Relaxed structures from a DFT study of a free-standing 0.99 nm diameter [110] nanowire of Os2Al3 (I4/mmm); 25 atoms per repeat

They can include metastable forms, forms that only their symmetry keeps from distorting, and reference structures, such as a clean host or a free molecule. Many lattices were held, and may come from another functional.

A wire (15 Al and 10 Os atoms), relaxed in PBEsol:
25
Lattice="4.3928 0 0 0 21.2 0 0 -10.6 18.3597" pbc="T F F"
Al 2.196 6.417 5.097
Al 0 4.535 5.296
Al 2.196 1.972 5.496
Os 2.196 4.324 6.38
Os 0 6.969 6.399
Os 0 2.405 6.689
Os 2.196 8.215 6.869
Al 2.196 1.964 8.026
Al 0 4.553 7.977
Al 0 9.044 7.983
Al 2.196 6.22 8.077
Os 2.196 8.592 9.322
Os 0 2.26 9.369
Os 2.196 4.218 9.489
Os 0 6.626 9.48
Al 2.196 1.739 10.558
Al 0 9.078 10.564
Al 0 4.507 10.727
Al 2.196 6.334 10.743
Al 0 2.301 12.057
Al 2.196 8.543 12.081
Al 2.196 3.881 12.173
Al 0 6.958 12.183
Os 0 4.747 13.234
Os 2.196 6.096 13.229

A wire (15 Al and 10 Os atoms, spin-polarized), relaxed in r2SCAN:
25
Lattice="4.3928 0 0 0 21.2 0 0 -10.6 18.3597" pbc="T F F"
Al 2.196 6.429 5.088
Al 0 4.526 5.305
Al 2.196 1.983 5.515
Os 2.196 4.349 6.371
Os 0 6.954 6.386
Os 0 2.396 6.695
Os 2.196 8.221 6.874
Al 2.196 1.975 8.036
Al 0 4.539 7.982
Al 0 9.026 7.992
Al 2.196 6.236 8.087
Os 2.196 8.62 9.324
Os 0 2.223 9.375
Os 2.196 4.238 9.489
Os 0 6.608 9.485
Al 2.196 1.752 10.556
Al 0 9.067 10.565
Al 0 4.489 10.719
Al 2.196 6.346 10.74
Al 0 2.297 12.044
Al 2.196 8.547 12.071
Al 2.196 3.907 12.166
Al 0 6.934 12.178
Os 0 4.707 13.229
Os 2.196 6.13 13.225
